Compound  Method  Remark  Forward activation barrier from the adsorbed reactant [eV]
CF3CO(a) → CF3(a) + CO(a) on the rhodium (111) surface  r2SCAN+rVV10//rev-vdW-DF2  the same calculation in rev-vdW-DF2 missed its lab check; the slab's lower magnetic state isn't used  1.41
formation of TiCl3* and CH3C(CH2)CH3* from Ti(CH3C(CH2)CH3)Cl3* on the Al-terminated (110) facet of γ-phase TiAl  optB88-vdW//rev-vdW-DF2  the same calculation in rev-vdW-DF2 missed its lab check  0.41
the reaction Al(CH3CH(CH3)O)(C2H5)* → Al(C2H5)* + CH3CH(CH3)O* on Al-terminated Al3Ti(110)  RPBE//rev-vdW-DF2  the saddle has no imaginary mode on a rigid slab  0.57
the reaction CHC(C)OH* → CHC(C)O* + H* on Ir(211)  optB88-vdW//rev-vdW-DF2  the same calculation in rev-vdW-DF2 missed its lab check  0.72